Task: estimate the PBE0@PBE result for Al2SeS [R3m].
Answer: calculated widest gap near the Fermi level 2.628 eV and calculated gap between filled and empty levels 2.628 eV

Task: estimate the DFT-PBEsol result for B2 ScRu [Pm-3m].
Answer: Poisson's ratio (Hill average) 0.336, longitudinal speed of sound in a polycrystal 5.526 km/s, transverse speed of sound in a polycrystal 2.748 km/s and elastic Debye temperature 365.3 K

Q: What does DFT-PBEsol give for the neutral point defect Ge_i in GeSi2 [P-3m1] (under -1.2% of biaxial strain in the (0001) plane ({111} on the underlying cubic axes), 54-atom cell, Ge-rich)?
A: The formation energy is 3.41 eV.

Q: What does DFT-PBE give for Ta5NbC3 [Cm]?
A: The mean distance from C to its 6 nearest neighbours is 2.190 Å.

Task: estimate the DFT-PBEsol result for Hf2ZrNi3Al3 [Amm2].
Answer: formation energy -0.66 eV/atom

Q: What does DFT-r2SCAN give for a freestanding sheet of AlB3N4 (remark: doubtful: the cell and its end members may not have kept one structure)?
A: The energy of mixing from BN and AlN as such sheets is 271.3 meV/atom.

Q: What does SCAN give for Na5Li3O4 [P-43m]?
A: The calculated band gap is 3.11 eV.

Task: estimate the PET-OMat-S (machine-learned potential) result for a freestanding sheet of VReSe4.
Answer: formation energy -0.56 eV/atom

Q: What does DFT-PBEsol give for the point defect Ag_Pd in palladium [Fm-3m] (12.5% Ag) (remark: doubtful)?
A: The density of states within about 0.4 eV of the Fermi level is 1.308 states/eV per atom.

Q: What does PBE+D3(BJ) give for a freestanding sheet of In6Te3Se2S [Cm] (2 layers) (remark: doubtful)?
A: The ionization potential is 5.17 eV.

Q: What does MS2 give for epsilon-iron monosilicide [P2_13] (remark: doubtful: it includes the strain energy of another functional's geometry)?
A: The formation energy is -0.34 eV/atom.
In the lab, it shows a formation enthalpy of -80.3 kJ/mol (298 K).

Task: estimate the DFT-r2SCAN result for Al substituting for Ge (site 2 of 2) in Ge3SiO8 [C2] (1 in 6) (remark: doubtful).
Answer: substitution energy -1.14 eV

Task: estimate the DFT-PBEsol result for the (0001) surface of omega-phase titanium (3.7 Å film).
Answer: surface energy 2.05 J/m2
In experiments on Ti (phase not stated), the mean surface energy is 1.7 J/m² (high temperature, printed temperature unit doubtful).

Q: What does AM05 give for the (0001) surface of CaSnO3 [R-3] (20.3 Å film) (remark: doubtful: it includes the strain energy of another functional's geometry)?
A: The surface energy is 0.88 J/m2.

Task: estimate the DFT-PBE result for Mg3MnO4 [C2/m].
Answer: calculated widest gap near the Fermi level 1.617 eV and calculated gap between filled and empty levels 1.617 eV

Q: What does DFT-PBEsol give for Si4C2SnGe [I-4] (remark: doubtful: the gap is so narrow that the bands may be crossed or inverted)?
A: The calculated band gap is 0.02 eV.